Relaxed structures from a DFT study of Zr on Si's site at the perfect 60° dislocation in Si (Fd-3m)

They can include metastable forms and reference structures, such as a clean host or a free molecule. Learned potentials proposed many of the starting structures, and made any amorphous part.

The defect in the dipole's cell (Si575Zr, charge +2), relaxed in r2SCAN:
576
Lattice="18.2425 -18.9558 -1.0481 21.6862 18.9558 0.6063 0 0 15.3992" pbc="T T T"
Si 17.628 -2.762 -0.058
Si 23.873 -0.388 -0.127
Si 26.019 0.476 -0.11
Si 19.814 -16.2 0.004
Si 22.102 -15.402 0.018
Si 15.473 -3.602 0.004
Si 22.118 -3.551 -0.023
Si 24.332 -2.731 0.007
Si 15.457 -15.439 0.061
Si 15.623 -13.086 0.124
Si 22.268 -13.033 0.068
Si 17.833 -12.252 0.081
Si 24.544 -12.27 0.112
Si 17.886 -9.89 0.101
Si 24.591 -9.875 0.111
Si 20.099 -9.083 0.08
Si 13.485 -6.851 0.138
Si 20.052 -6.717 0.051
Si 26.841 -6.65 0.133
Si 15.631 -5.959 0.081
Si 22.266 -5.919 0.055
Si 11.3 -3.174 0.137
Si 13.515 -9.176 0.163
Si 26.848 -9.076 0.174
Si 29.094 -5.77 0.198
Si 29.095 -3.318 0.162
Si 11.307 -9.927 0.325
Si 10.895 -0.926 0.328
Si 31.516 -2.657 0.363
Si 9.128 -6.136 0.47
Si 38.791 -0.427 0.51
Si 32.102 -0.331 0.49
Si 34.415 0.396 0.537
Si 28.944 2.35 0.454
Si 6.915 -6.779 0.595
Si 9.146 -3.853 0.586
Si 4.994 -2.745 0.75
Si 34.913 2.726 0.71
Si 30.853 3.706 0.746
Si 32.969 6.71 0.867
Si 5.435 -0.409 0.964
Si 7.71 0.312 1.035
Si 1.14 0.413 0.968
Si 30.736 6.017 0.965
Si 8.4 2.621 1.131
Si 28.587 9.872 1.115
Si 10.845 3.29 1.344
Si 10.841 5.742 1.3
Si 26.404 6.891 1.293
Si 13.087 9.055 1.321
Si 26.374 9.192 1.271
Si 24.299 13.073 1.338
Si 17.681 5.907 1.44
Si 24.298 5.93 1.389
Si 13.095 6.63 1.366
Si 19.893 6.705 1.436
Si 19.836 9.069 1.401
Si 15.343 9.854 1.379
Si 22.045 9.877 1.371
Si 15.392 12.248 1.378
Si 22.095 12.238 1.391
Si 17.665 13.014 1.414
Si 24.46 15.424 1.414
Si 15.636 2.723 1.503
Si 17.852 3.542 1.528
Si 17.833 15.383 1.463
Si 20.117 16.185 1.472
Si 22.428 2.771 1.595
Si 24.624 3.598 1.604
Si 13.977 -0.459 1.676
Si 20.556 -0.399 1.741
Si 16.119 0.385 1.67
Si 22.738 0.42 1.772
Si 18.744 -15.401 1.938
Si 18.764 -3.559 1.882
Si 14.372 -2.812 1.922
Si 20.953 -2.749 1.878
Si 27.186 -0.322 1.875
Si 16.505 -16.242 1.962
Si 18.92 -13.04 1.996
Si 21.161 -12.238 1.993
Si 21.217 -9.868 2.005
Si 16.79 -9.094 2.028
Si 23.456 -9.079 2.026
Si 16.737 -6.74 2.006
Si 23.422 -6.697 1.992
Si 18.925 -5.922 1.966
Si 25.658 -5.882 2.036
Si 12.357 -3.917 2.041
Si 25.555 -3.494 1.964
Si 27.806 -2.623 2.035
Si 14.568 -12.258 2.053
Si 14.603 -9.923 2.086
Si 27.973 -9.923 2.117
Si 30.23 -6.627 2.147
Si 12.421 -6.203 2.113
Si 10.207 -9.194 2.282
Si 32.52 -5.89 2.251
Si 32.643 -3.504 2.29
Si 34.987 -2.768 2.347
Si 10.213 -6.886 2.354
Si 35.481 -0.433 2.432
Si 37.755 0.377 2.446
Si 31.192 0.655 2.43
Si 5.863 -5.962 2.541
Si 8.128 -2.948 2.544
Si 28.901 1.099 2.474
Si 5.942 -3.636 2.645
Si 33.932 3.637 2.649
Si 10.848 -0.897 2.774
Si 31.726 2.912 2.75
Zr 28.7 3.706 2.848
Si 34.043 5.954 2.765
Si 2.187 -0.394 2.893
Si 4.476 0.406 2.931
Si 29.61 6.753 2.934
Si 8.57 -0.667 2.957
Si 4.95 2.744 2.991
Si 29.666 9.079 3
Si 7.298 3.466 3.058
Si 7.418 5.857 3.093
Si 27.38 5.981 3.176
Si 9.708 6.597 3.201
Si 11.963 9.896 3.229
Si 25.298 9.946 3.211
Si 12.155 2.624 3.324
Si 14.288 5.873 3.311
Si 23.198 6.727 3.315
Si 16.482 9.066 3.313
Si 23.131 9.082 3.289
Si 18.72 9.855 3.325
Si 18.773 12.224 3.336
Si 25.341 12.271 3.252
Si 21.012 13.027 3.327
Si 14.405 3.491 3.39
Si 21.014 5.914 3.366
Si 16.523 6.686 3.351
Si 21.191 15.389 3.387
Si 23.432 16.224 3.365
Si 12.693 0.305 3.504
Si 19.023 2.748 3.472
Si 26.076 2.921 3.468
Si 21.218 3.556 3.458
Si 17.227 -0.42 3.637
Si 19.396 0.401 3.637
Si 23.907 -0.363 3.734
Si 15.486 -3.602 3.848
Si 22.122 -3.54 3.824
Si 11.22 -3.001 3.849
Si 17.637 -2.764 3.796
Si 26.064 0.516 3.754
Si 19.813 -16.198 3.853
Si 15.441 -15.434 3.887
Si 22.098 -15.396 3.866
Si 22.267 -13.029 3.917
Si 17.83 -12.251 3.927
Si 17.883 -9.889 3.947
Si 20.098 -9.081 3.926
Si 20.052 -6.713 3.896
Si 15.636 -5.958 3.935
Si 22.268 -5.913 3.902
Si 24.342 -2.716 3.856
Si 15.616 -13.08 3.961
Si 24.542 -12.267 3.959
Si 24.591 -9.874 3.959
Si 13.528 -9.189 4.041
Si 26.848 -9.079 4.022
Si 13.503 -6.877 4.041
Si 26.841 -6.654 3.981
Si 29.096 -5.773 4.047
Si 29.095 -3.324 4.011
Si 11.314 -9.913 4.181
Si 31.527 -2.663 4.211
Si 9.133 -6.103 4.305
Si 32.158 -0.347 4.296
Si 6.923 -6.773 4.426
Si 9.136 -3.804 4.407
Si 38.797 -0.433 4.361
Si 34.454 0.391 4.362
Si 34.891 2.731 4.544
Si 5.018 -2.745 4.616
Si 32.982 6.735 4.714
Si 1.126 0.416 4.811
Si 30.729 3.769 4.753
Si 30.752 6.069 4.829
Si 5.536 -0.42 4.854
Si 7.88 0.292 4.973
Si 8.435 2.628 4.992
Si 28.593 9.869 4.956
Si 26.397 6.848 5.105
Si 26.387 9.161 5.103
Si 10.862 3.298 5.202
Si 24.596 3.571 5.249
Si 10.848 5.747 5.154
Si 24.284 5.919 5.24
Si 13.1 6.632 5.217
Si 13.089 9.056 5.173
Si 15.345 9.853 5.231
Si 22.045 9.877 5.221
Si 15.394 12.245 5.231
Si 22.097 12.239 5.243
Si 24.303 13.074 5.198
Si 15.624 2.725 5.348
Si 28.585 2.765 5.31
Si 17.677 5.905 5.289
Si 19.889 6.703 5.285
Si 19.834 9.069 5.252
Si 17.666 13.01 5.264
Si 17.837 15.376 5.314
Si 24.474 15.427 5.276
Si 20.118 16.181 5.321
Si 22.403 2.764 5.366
Si 17.845 3.538 5.371
Si 13.846 -0.5 5.498
Si 16.016 0.377 5.504
Si 20.544 -0.408 5.581
Si 22.706 0.413 5.59
Si 18.763 -3.566 5.735
Si 20.95 -2.755 5.727
Si 27.239 -0.356 5.709
Si 16.491 -16.234 5.797
Si 18.737 -15.401 5.783
Si 18.917 -13.041 5.844
Si 21.159 -12.241 5.843
Si 23.414 -6.706 5.841
Si 18.929 -5.927 5.816
Si 12.289 -3.737 5.805
Si 25.541 -3.515 5.812
Si 14.379 -2.809 5.759
Si 14.57 -12.279 5.904
Si 14.616 -9.952 5.944
Si 21.212 -9.872 5.854
Si 16.792 -9.096 5.878
Si 23.452 -9.087 5.875
Si 16.742 -6.74 5.856
Si 12.384 -6.063 5.929
Si 25.65 -5.897 5.885
Si 27.793 -2.664 5.887
Si 27.974 -9.92 5.967
Si 30.231 -6.623 5.999
Si 10.23 -9.147 6.131
Si 32.522 -5.887 6.102
Si 32.651 -3.5 6.143
Si 10.217 -6.845 6.195
Si 34.995 -2.768 6.196
Si 35.494 -0.435 6.278
Si 37.765 0.379 6.295
Si 31.377 0.6 6.269
Si 5.883 -5.964 6.389
Si 8.19 -2.95 6.415
Si 5.987 -3.632 6.505
Si 29.104 0.796 6.495
Si 33.924 3.624 6.492
Si 31.727 2.894 6.624
Si 34.041 5.945 6.612
Si 2.166 -0.393 6.725
Si 4.436 0.417 6.741
Si 4.951 2.748 6.831
Si 29.686 6.841 6.791
Si 8.77 -0.724 6.912
Si 7.3 3.48 6.898
Si 7.417 5.866 6.939
Si 29.692 9.142 6.856
Si 27.488 6.144 7.015
Si 27.571 3.858 7.079
Si 9.708 6.603 7.05
Si 23.14 9.079 7.135
Si 11.964 9.899 7.079
Si 25.317 9.921 7.056
Si 25.359 12.256 7.098
Si 12.159 2.595 7.184
Si 14.404 3.483 7.244
Si 14.286 5.867 7.165
Si 21.011 5.911 7.216
Si 16.521 6.681 7.201
Si 23.192 6.722 7.164
Si 16.481 9.061 7.164
Si 18.718 9.851 7.177
Si 18.771 12.219 7.187
Si 21.009 13.024 7.177
Si 21.185 15.384 7.236
Si 23.42 16.224 7.21
Si 19.031 2.75 7.307
Si 25.551 2.775 7.268
Si 21.231 3.554 7.279
Si 12.758 0.282 7.428
Si 17.219 -0.415 7.456
Si 23.825 -0.408 7.545
Si 19.396 0.4 7.471
Si 25.969 0.429 7.541
Si 17.63 -2.757 7.64
Si 19.819 -16.199 7.696
Si 15.449 -15.434 7.737
Si 22.105 -15.402 7.714
Si 20.046 -6.722 7.749
Si 15.477 -3.594 7.702
Si 22.105 -3.561 7.674
Si 24.317 -2.745 7.702
Si 15.62 -13.083 7.816
Si 22.268 -13.033 7.767
Si 17.829 -12.251 7.775
Si 24.544 -12.271 7.811
Si 17.882 -9.891 7.797
Si 24.59 -9.876 7.81
Si 20.095 -9.086 7.777
Si 13.498 -6.83 7.836
Si 26.842 -6.653 7.832
Si 15.641 -5.947 7.78
Si 22.26 -5.927 7.753
Si 11.3 -3.173 7.837
Si 13.535 -9.148 7.863
Si 26.848 -9.079 7.873
Si 29.097 -5.77 7.902
Si 29.098 -3.319 7.863
Si 11.335 -9.879 8.028
Si 10.894 -0.925 8.028
Si 31.542 -2.653 8.066
Si 9.127 -6.139 8.169
Si 38.804 -0.43 8.218
Si 32.242 -0.349 8.19
Si 34.507 0.387 8.229
Si 6.913 -6.783 8.29
Si 9.146 -3.855 8.284
Si 4.995 -2.75 8.448
Si 34.906 2.731 8.388
Si 30.781 3.84 8.584
Si 33.014 6.772 8.564
Si 5.432 -0.412 8.664
Si 7.708 0.31 8.735
Si 1.147 0.413 8.671
Si 30.801 6.124 8.673
Si 8.401 2.62 8.832
Si 28.591 9.868 8.818
Si 29.049 0.88 8.914
Si 28.635 3.139 8.971
Si 10.848 3.289 9.045
Si 10.842 5.742 9
Si 26.418 6.839 8.978
Si 13.087 9.054 9.023
Si 26.386 9.151 8.971
Si 24.304 13.064 9.04
Si 17.68 5.908 9.14
Si 24.288 5.93 9.089
Si 13.096 6.629 9.066
Si 19.891 6.704 9.136
Si 19.838 9.068 9.101
Si 15.345 9.85 9.081
Si 22.049 9.874 9.068
Si 15.395 12.242 9.081
Si 22.097 12.235 9.091
Si 17.667 13.01 9.116
Si 24.461 15.418 9.115
Si 15.642 2.727 9.199
Si 22.304 2.744 9.248
Si 17.858 3.545 9.217
Si 24.451 3.575 9.182
Si 17.839 15.377 9.167
Si 20.121 16.183 9.174
Si 13.98 -0.452 9.378
Si 20.541 -0.413 9.441
Si 16.121 0.39 9.374
Si 27.175 -0.308 9.501
Si 22.718 0.404 9.456
Si 16.513 -16.24 9.637
Si 18.748 -15.399 9.625
Si 18.757 -3.565 9.582
Si 14.38 -2.802 9.622
Si 20.944 -2.761 9.577
Si 18.917 -13.038 9.692
Si 21.159 -12.238 9.691
Si 21.214 -9.87 9.703
Si 16.794 -9.095 9.728
Si 23.454 -9.082 9.724
Si 16.737 -6.741 9.706
Si 23.418 -6.702 9.69
Si 18.924 -5.926 9.666
Si 25.654 -5.889 9.733
Si 12.365 -3.902 9.742
Si 25.544 -3.504 9.659
Si 27.786 -2.619 9.723
Si 14.572 -12.259 9.752
Si 14.609 -9.922 9.784
Si 27.972 -9.924 9.817
Si 30.23 -6.627 9.85
Si 12.437 -6.183 9.813
Si 10.236 -9.155 9.988
Si 32.521 -5.896 9.953
Si 32.645 -3.512 9.992
Si 34.989 -2.772 10.048
Si 31.176 0.697 10.002
Si 10.231 -6.857 10.056
Si 35.501 -0.44 10.148
Si 5.866 -5.967 10.24
Si 8.129 -2.951 10.243
Si 37.767 0.376 10.155
Si 5.943 -3.64 10.345
Si 33.957 3.617 10.343
Si 31.758 2.933 10.439
Si 10.847 -0.893 10.474
Si 34.054 5.946 10.457
Si 2.186 -0.393 10.6
Si 4.475 0.405 10.634
Si 29.712 6.839 10.642
Si 8.569 -0.668 10.656
Si 4.948 2.743 10.691
Si 29.697 9.138 10.715
Si 7.297 3.465 10.758
Si 7.417 5.857 10.793
Si 27.597 3.808 10.911
Si 27.527 6.11 10.885
Si 9.707 6.597 10.901
Si 11.962 9.895 10.93
Si 25.31 9.923 10.91
Si 12.161 2.626 11.026
Si 14.289 5.873 11.013
Si 23.193 6.725 11.016
Si 16.484 9.064 11.015
Si 23.135 9.08 10.989
Si 18.722 9.853 11.027
Si 18.775 12.222 11.039
Si 25.347 12.254 10.951
Si 21.013 13.026 11.027
Si 25.555 2.799 11.126
Si 14.416 3.492 11.092
Si 21.01 5.911 11.069
Si 16.524 6.684 11.053
Si 21.192 15.388 11.09
Si 23.432 16.225 11.064
Si 12.693 0.307 11.205
Si 19.005 2.746 11.176
Si 21.188 3.553 11.162
Si 17.233 -0.42 11.341
Si 19.402 0.4 11.343
Si 23.919 -0.387 11.409
Si 26.083 0.49 11.418
Si 15.49 -3.596 11.549
Si 22.113 -3.551 11.525
Si 17.641 -2.763 11.498
Si 19.805 -16.196 11.551
Si 15.485 -15.435 11.574
Si 22.092 -15.395 11.565
Si 22.264 -13.029 11.616
Si 17.833 -12.251 11.628
Si 17.885 -9.889 11.648
Si 20.099 -9.083 11.627
Si 20.05 -6.717 11.597
Si 15.645 -5.95 11.636
Si 22.265 -5.92 11.602
Si 11.222 -2.995 11.55
Si 24.331 -2.734 11.553
Si 15.622 -13.079 11.66
Si 24.54 -12.267 11.658
Si 24.589 -9.874 11.659
Si 13.548 -9.172 11.742
Si 26.846 -9.078 11.722
Si 13.515 -6.864 11.741
Si 26.839 -6.652 11.68
Si 29.089 -5.768 11.746
Si 29.082 -3.315 11.7
Si 11.343 -9.889 11.881
Si 31.507 -2.662 11.896
Si 32.055 -0.33 11.935
Si 9.137 -6.097 12.009
Si 34.398 0.395 12.035
Si 6.924 -6.761 12.136
Si 9.138 -3.799 12.111
Si 38.789 -0.429 12.077
Si 34.958 2.715 12.208
Si 5.019 -2.746 12.315
Si 30.825 3.826 12.424
Si 33.026 6.764 12.414
Si 1.12 0.418 12.518
Si 30.816 6.112 12.527
Si 5.537 -0.421 12.555
Si 7.88 0.292 12.672
Si 8.434 2.628 12.692
Si 28.598 9.886 12.667
Si 28.681 3.133 12.813
Si 26.428 6.841 12.824
Si 26.395 9.158 12.819
Si 10.863 3.298 12.902
Si 10.848 5.747 12.854
Si 24.294 5.942 12.942
Si 13.1 6.631 12.917
Si 13.089 9.055 12.873
Si 15.346 9.852 12.932
Si 22.045 9.877 12.921
Si 15.394 12.244 12.933
Si 22.098 12.239 12.942
Si 24.304 13.074 12.891
Si 17.678 5.903 12.992
Si 19.891 6.7 12.99
Si 19.836 9.066 12.953
Si 17.666 13.012 12.966
Si 17.833 15.379 13.018
Si 24.475 15.427 12.973
Si 20.114 16.183 13.023
Si 15.632 2.725 13.057
Si 22.318 2.75 13.106
Si 17.855 3.538 13.088
Si 24.464 3.592 13.05
Si 13.848 -0.499 13.199
Si 16.019 0.377 13.207
Si 20.571 -0.41 13.283
Si 22.742 0.41 13.295
Si 18.765 -3.567 13.437
Si 20.952 -2.759 13.43
Si 27.23 -0.286 13.427
Si 16.49 -16.236 13.507
Si 18.736 -15.402 13.49
Si 18.917 -13.04 13.546
Si 21.16 -12.239 13.544
Si 23.422 -6.695 13.542
Si 18.932 -5.927 13.519
Si 12.291 -3.736 13.506
Si 25.555 -3.487 13.512
Si 14.38 -2.808 13.46
Si 14.586 -12.272 13.612
Si 14.625 -9.948 13.646
Si 21.216 -9.868 13.555
Si 16.799 -9.093 13.581
Si 23.457 -9.079 13.576
Si 16.746 -6.739 13.558
Si 12.387 -6.062 13.63
Si 25.66 -5.878 13.585
Si 27.81 -2.611 13.584
Si 27.972 -9.919 13.667
Si 30.228 -6.622 13.695
Si 10.237 -9.144 13.829
Si 32.517 -5.881 13.799
Si 32.634 -3.49 13.836
Si 10.221 -6.842 13.898
Si 34.977 -2.762 13.896
Si 31.323 0.655 13.928
Si 29.057 1.082 13.855
Si 35.422 -0.419 13.978
Si 37.722 0.383 13.998
Si 5.882 -5.958 14.095
Si 8.19 -2.948 14.117
Si 5.987 -3.628 14.208
Si 31.916 2.906 14.214
Si 34.073 3.63 14.168
Si 34.063 5.95 14.312
Si 2.167 -0.391 14.425
Si 4.437 0.418 14.441
Si 4.946 2.75 14.531
Si 29.709 6.847 14.481
Si 8.771 -0.723 14.613
Si 7.296 3.48 14.597
Si 7.415 5.867 14.638
Si 29.7 9.147 14.563
Si 27.577 3.882 14.745
Si 9.706 6.603 14.749
Si 27.514 6.174 14.771
Si 23.137 9.085 14.839
Si 11.962 9.9 14.777
Si 25.309 9.939 14.751
Si 25.356 12.269 14.796
Si 12.158 2.594 14.884
Si 14.403 3.482 14.946
Si 14.286 5.866 14.865
Si 21.018 5.909 14.92
Si 16.521 6.681 14.903
Si 23.197 6.731 14.868
Si 16.481 9.06 14.864
Si 18.718 9.852 14.876
Si 18.771 12.221 14.887
Si 21.009 13.025 14.876
Si 21.184 15.386 14.936
Si 23.42 16.226 14.907
Si 19.043 2.75 15.039
Si 25.563 2.812 14.998
Si 21.246 3.553 15.045
Si 12.758 0.281 15.127
Si 17.227 -0.417 15.154
Si 19.408 0.399 15.172
